[r²SCAN] Y2PtZn2 (space group C2/m, monoclinic): ρλ along the worst axis = 27.6 ×10⁻¹⁶ Ω m²
[r²SCAN] osarsite (OsAsS) (space group P21/c): energy above hull (E_hull) = 0.0 meV atom⁻¹, atomization energy per atom = 5.09 eV/atom, ρ = 10.03 g/cc, energy of formation including the spin-orbit interaction = -0.424 eV/atom; vs experimental value: density = 10.03 g/cm³ (arsenopyrite type, 298 K, X-ray density)
[r²SCAN] NaCaPaO4 (space group Imma): absolute value of the nuclear quadrupole coupling constant of calcium = 2.87 MHz, frequency of the uppermost Ca NQR line = 0.552 MHz, protactinium electric field gradient (V_zz) = -60.3 ×10²¹ V/m², η of the EFG at Pa = 0.81
[r2SCAN+rVV10] K2HgSnPo4 (space group I-42m, tetragonal): density of states at the Fermi level with spin-orbit coupling = 0.03 per eV per atom
[r2SCAN+rVV10] C14H13AgF6N5P (space group P-1, triclinic): mean Ag Bader volume = 21.0 Å³, mean C Bader volume = 10.0 Å³, mean P Bader volume = 2.1 Å³, mean N Bader volume = 14.9 Å³, mean H Bader volume = 6.1 Å³, mean F Bader volume = 14.8 Å³
[r²SCAN] Li2PuMo2O10 (space group P-1, triclinic): calculated band-gap energy = 1.63 eV
[r²SCAN] MgP4 (space group P2_1/c, monoclinic): average Mg Bader charge = 1.65 e, average P Bader charge = -0.41 e
[r2SCAN+rVV10] C13H13NO2S (space group P2_1, monoclinic): energy separation between the two highest valence bands = 0.00 eV
[r²SCAN] La4NiB14 (space group P4/mnc, tetragonal): absolute value of the nuclear quadrupole coupling constant of nickel = 14.0 MHz, frequency of the uppermost Ni NQR line = 7.02 MHz
[r2SCAN+rVV10] P (space group P2/m, monoclinic): second-order elastic constant C44 = 7.2 GPa, second-order elastic constant C55 = 9.7 GPa, second-order elastic constant C66 = 54.1 GPa, second-order elastic constant C15 = 1.2 GPa, second-order elastic constant C25 = 3.3 GPa, second-order elastic constant C35 = -1.1 GPa
[r²SCAN] Ba2MgPtO6 (space group Fm-3m, cubic): saturation magnetic polarisation J_s = 0.18 T, Fermi-level spin polarization = -100 %
[r²SCAN] Hf2RhAu (space group C2/m): energy width ΔE of the hyperbolic window = 0.00 eV, average interband ε₂ between 800 and 2500 nm = 44